First-principles data

Calculations on ordered InTe0.5Se0.5 (R3m) with PBE+D3 yield an E_form of -0.44 eV per atom.